We ran DFT-HSE06 on HfNbN2 in Pmma and found that its calculated band gap is 0.0 eV.